Calculated properties

ωB97M-V//ωB97X-D3(BJ) gives the vapor-phase conversion of Ru(CH2CHCH2)2 into RuH(CH2CHCH2)2(NH2) via NH3 oxidative addition (remark: this method missed its lab check on activation energies) a ΔH‡(298 K) relative to separated reactants on the singlet surface of 20.2 kJ mol⁻¹.
ωB97M-V//ωB97X-D3(BJ) gives the gas-phase abstraction Ti(CH3CH(CH3)O)4 + CH3 → Ti(CH3CH(CH2)O)(CH3CH(CH3)O)3 + CH4 (remark: this method missed its lab check on activation energies) an enthalpic barrier at 298 K from infinitely separated reactants along the doublet reaction path of 50.5 kJ mol⁻¹.
PBE0-D3(BJ)//ωB97X-D3(BJ) (ωB97X-V for some structures) gives the gas-phase reaction MoO2(acac)2 + cyclo[NHSiH2NHSiH2] → MoO2(NHSiH2NHSiH2OC(CH3)(CHC(O)(CH3)))(acac) (second reactant: a molecular model of a silazane ring of two Si; surface modeled: silicon nitride; acac: acetylacetonate) (remark: not checked against measurements; another of the model's groups binds in the highest saddle, which may lie too low; a structure keeps a stray imaginary mode; part of the path wasn't followed, so the barrier may be higher) a ΔH‡(298 K) relative to separated reactants on the singlet surface of 13.1 kJ mol⁻¹.
PW6B95-D3(BJ)//ωB97X-D3(BJ) predicts that the gas-phase oxygen transfer Rh(acac)(cod) + N2O → RhO(acac)(cod) + N2 (acac: acetylacetonate, cod: 1,5-cyclooctadiene) (remark: the same calculation in ωB97M-V missed its lab check on activation energies; spin-contaminated; a far lower saddle may exist) has a ΔH‡(298 K) relative to separated reactants on the singlet surface of 169.9 kJ mol⁻¹.
PBE0-D3(BJ)//ωB97X-D3(BJ) predicts that the gas-phase protolysis Mo(N(CH3)2)4 + (CH3)2NNH2 → Mo(CH3N(CH3)NH)(N(CH3)2)3 + HN(CH3)2 (remark: the same calculation in ωB97M-V missed its lab check on activation energies; part of the path wasn't followed, so the barrier may be higher) has a ΔH‡(298 K) relative to separated reactants on the singlet surface of 59.0 kJ mol⁻¹.
PW6B95-D3(BJ)//ωB97X-D3(BJ) predicts that the gas-phase reaction of VCl4 with (CH3)2NNH2 to form V(CH3N(CH3)NH)Cl3 by proton transfer and HCl elimination (remark: the same calculation in ωB97M-V missed its lab check on activation energies) has an enthalpic barrier at 298 K from infinitely separated reactants along the doublet reaction path of -21.8 kJ mol⁻¹.
PBE0-D3(BJ)//ωB97X-D3(BJ) predicts that the gas-phase proton-transfer reaction SnH2(CH3)2 + H2 → SnH3(CH3) + CH4 (remark: the same calculation in ωB97M-V missed its lab check on activation energies) has a ΔH‡(298 K) relative to separated reactants on the singlet surface of 261.4 kJ mol⁻¹.
PW6B95-D3(BJ)//ωB97X-D3(BJ) predicts that the gas-phase abstraction Co(Me-amd)2 + CH3 → Co(CH3NC(CH3)NCH2)(Me-amd) + CH4 (Me-amd: N,N'-dimethylacetamidinate) (remark: the same calculation in ωB97M-V missed its lab check on activation energies) has a ΔH‡(298 K) relative to separated reactants on the triplet surface of 41.7 kJ mol⁻¹.
r²SCAN-D4//ωB97X-D3(BJ) predicts that the gas-phase protolysis WH(CH3)5 + H2 → WH2(CH3)4 + CH4 (remark: the same calculation in ωB97M-V missed its lab check on activation energies) has a ΔH‡(298 K) relative to separated reactants on the singlet surface of 27.6 kJ mol⁻¹.
CCSD(T)//ωB97X-D3(BJ) predicts that the gas-phase proton-transfer reaction TaI5 + HBr → TaBrI4 + HI (remark: the same calculation in ωB97M-V missed its lab check on activation energies; its basis overbinds saddles with such heavy atoms, so the barrier is probably too low) has a ΔH‡(298 K) relative to separated reactants on the singlet surface of 6.0 kJ mol⁻¹.
PBE0-D3(BJ)//ωB97X-D3(BJ) gives the gas-phase protolysis Pt(CH3)2(cod) + (CH3)2NNH2 → Pt(CH3N(CH3)NH)(CH3)(cod) + CH4 (cod: 1,5-cyclooctadiene) (remark: the same calculation in ωB97M-V missed its lab check on activation energies) a ΔH‡(298 K) relative to separated reactants on the singlet surface of 125.1 kJ mol⁻¹.
r²SCAN-D4//ωB97X-D3(BJ) predicts that the gas-phase abstraction SiH(N(CH3)2)3 + NH2 → SiH(N(CH2)(CH3))(N(CH3)2)2 + NH3 (remark: the same calculation in ωB97M-V missed its lab check on activation energies) has an enthalpic barrier at 298 K from infinitely separated reactants along the doublet reaction path of -17.1 kJ mol⁻¹.
ωB97M-V//ωB97X-D3(BJ) predicts that the gas-phase protolysis Cu(P(CH3)3)Cp + HCl → Cu(P(CH3)3)Cl + CpH (remark: this method missed its lab check on activation energies) has a ΔH‡(298 K) relative to separated reactants on the singlet surface of 4.2 kJ mol⁻¹.
r²SCAN-D4//ωB97X-D3(BJ) predicts that the exchange reaction AlH(CH3)Cl(g) + SiH4(g) → AlH2Cl(g) + SiH3CH3(g) (remark: not checked against measurements) has a ΔH‡(298 K) relative to separated reactants on the singlet surface of 85.3 kJ mol⁻¹.
ωB97M-V//ωB97X-D3(BJ) gives Br + Al(C2H5)3 → HBr + Al(C2H4)(C2H5)2 (abstraction, gas phase) (remark: this method missed its lab check on activation energies; the saddle lies below the separated products) an enthalpic barrier at 298 K from infinitely separated reactants along the doublet reaction path of -3.4 kJ mol⁻¹.
r²SCAN-D4//ωB97X-D3(BJ) gives the exchange reaction GeCl4(g) + SiF4(g) → GeCl3F(g) + SiClF3(g) (remark: not checked against measurements) a ΔH‡(298 K) relative to separated reactants on the singlet surface of 158.0 kJ mol⁻¹.
CCSD(T)//ωB97X-D3(BJ) gives the exchange reaction AlF3(g) + SiCl(CH3)3(g) → AlClF2(g) + SiF(CH3)3(g) (remark: not checked against measurements) a ΔH‡(298 K) relative to separated reactants on the singlet surface of -14.4 kJ mol⁻¹.
PBE0-D3(BJ)//ωB97X-D3(BJ) predicts that the gas-phase ligand exchange MoH(O)2Cl + SiH4 → MoH2(O)2 + SiH3Cl (remark: not checked against measurements) has a ΔH‡(298 K) relative to separated reactants on the singlet surface of 71.5 kJ mol⁻¹.
CCSD(T)//ωB97X-D3(BJ) predicts that the exchange reaction SnH2(CH3)2(g) + SiH4(g) → SnH3(CH3)(g) + SiH3CH3(g) (remark: not checked against measurements; its basis overbinds saddles with such heavy atoms, so the barrier is probably too low) has a ΔH‡(298 K) relative to separated reactants on the singlet surface of 266.0 kJ mol⁻¹.
r²SCAN-D4//ωB97X-D3(BJ) gives the gas-phase proton-transfer reaction Rh(OH)2Cl + H2O → Rh(OH)3 + HCl (remark: the same calculation in ωB97M-V missed its lab check on activation energies; the saddle lies below the separated products) a ΔH‡(298 K) relative to separated reactants on the singlet surface of 37.8 kJ mol⁻¹.
ωB97M-V//ωB97X-D3(BJ) gives the gas-phase protolysis SiHF2N(CH3)2 + HF → SiF3N(CH3)2 + H2 (remark: this method missed its lab check on activation energies) a ΔH‡(298 K) relative to separated reactants on the singlet surface of 100.5 kJ mol⁻¹.
PW6B95-D3(BJ)//ωB97X-D3(BJ) gives the gas-phase protolysis MoHCl4 + H2 → MoH2Cl3 + HCl (remark: the same calculation in ωB97M-V missed its lab check on activation energies; a lower saddle may exist) an enthalpic barrier at 298 K from infinitely separated reactants along the doublet reaction path of 96.1 kJ mol⁻¹.
ωB97M-V//ωB97X-D3(BJ) gives the gas-phase protolysis Ta(CH3)3Cl2 + HI → Ta(CH3)2Cl2I + CH4 (remark: this method missed its lab check on activation energies) a ΔH‡(298 K) relative to separated reactants on the singlet surface of 34.5 kJ mol⁻¹.
PBE0-D3(BJ)//ωB97X-D3(BJ) predicts that the gas-phase proton-transfer reaction MoOCl4 + CH3SH → MoO(CH3S)Cl3 + HCl (remark: the same calculation in ωB97M-V missed its lab check on activation energies) has a ΔH‡(298 K) relative to separated reactants on the singlet surface of -2.6 kJ mol⁻¹.
ωB97M-V//ωB97X-D3(BJ) predicts that the gas-phase protolysis Pt(CH3)2(CO)2 + N2H4 → Pt(NH2NH)(CH3)(CO)2 + CH4 (remark: this method missed its lab check on activation energies) has a ΔH‡(298 K) relative to separated reactants on the singlet surface of 176.7 kJ mol⁻¹.
ωB97M-V//ωB97X-D3(BJ) gives the gas-phase ligand exchange Rh(C2H4)2(acac) + SiH2Cl2 → Rh(C2H4)2Cl + SiH2ClOC(CH3)(CHC(CH3)(O)) (acac: acetylacetonate) (remark: not checked against measurements; the saddle lies below the separated products) a ΔH‡(298 K) relative to separated reactants on the singlet surface of 54.7 kJ mol⁻¹.
ωB97M-V//ωB97X-D3(BJ) predicts that the gas-phase oxidative addition CuCp + H2O → CuHCp(OH) (remark: this method missed its lab check on activation energies) has a ΔH‡(298 K) relative to separated reactants on the singlet surface of 96.6 kJ mol⁻¹.